wurtzite AlN with Mg on 16.7% of the cation sites and Si on 16.7% of the cation sites, (0001) film at -3% biaxial strain, one quasi-random Al32Mg8Si8N48 cell, uniform polarization reversal through the layered hexagonal structure; HSE06 on r²SCAN+rVV10 geometries (remark: not checked against measurements); barrier height for polarization switching: 643.0 meV per formula unit
Zn-Hf co-doped wurtzite Al0.67Sc0.33N with 2.08% Zn and 2.08% Hf on the cation sites, stress-free, one Al30Sc16HfZnN48 SQS, most favourable unconstrained ferroelectric reversal path identified in a cell of 48 f.u.; r2SCAN (remark: not checked against measurements; its saddle is one of uniform reversal); barrier height for polarization switching: 77.5 meV per formula unit
O-doped wurtzite AlN with O on 6.25% of anion sites and charge-compensating vacancies on 2.08% of cation sites, (0001) film at +1% biaxial strain, Al47N45O3 cell, lowest unconstrained path found for polarization reversal in 48 formula units; PBEsol (remark: not checked against measurements); barrier height for polarization switching: 77.2 meV per formula unit
Ca-Ti co-doped wurtzite GaN with 16.7% Ca and 16.7% Ti on the cation sites, film orientation (0001), biaxial strain +2%, one Ga32Ca8Ti8N48 SQS, switching path: uniform, via layered hexagonal; LDA (remark: not checked against measurements); barrier height for polarization switching: 265.3 meV per formula unit; reaction energy of polarization switching, E_final − E_initial, without dopant rearrangement: 1.3 meV per formula unit; P_s along c (ΔP/2): 113.4 μC cm⁻²
polar Pca2₁ phase of Hf0.25Zr0.75O2 with 6.25 cat.% Ca and compensating vacancies on 3.12% of O sites, stress-free, one Zr23Hf7Ca2O62 SQS, most favourable unconstrained ferroelectric reversal path identified in a cell of 32 f.u.; r2SCAN (remark: not checked against measurements); barrier height for polarization switching: 31.6 meV per formula unit
polar orthorhombic (Pca21) HfO2 with Mg on 6.25% of the cation sites and W on 6.25% of the cation sites, stress-free, one Hf28Mg2W2O64 SQS, most favourable unconstrained ferroelectric reversal path identified in a cell of 32 f.u.; HSE06 on r²SCAN+rVV10 geometries (remark: not checked against measurements); barrier height for polarization switching: 41.6 meV per formula unit
polar orthorhombic (Pca21) ZrO2 with S on 1.56% of the anion sites, stress-free, Zr32O63S cell, uniform polarization reversal with oxygen crossing the cation planes, through Pbcm; LDA (remark: not checked against measurements); barrier height for polarization switching: 115.2 meV per formula unit; reaction energy of polarization switching, E_final − E_initial, without dopant rearrangement: 0.1 meV per formula unit; P_s along c (ΔP/2): 62.8 μC cm⁻²
polar orthorhombic (Pca21) HfO2 with Ba on 3.12% of the cation sites and Nb on 6.25% of the cation sites, all stresses relaxed to zero, one SQS model Hf29Nb2BaO64, homogeneous (not domain-wall) switching with polar and spacer layers swapped; PBEsol (remark: not checked against measurements; another path to the same state is lower); barrier height for polarization switching: 70.1 meV per formula unit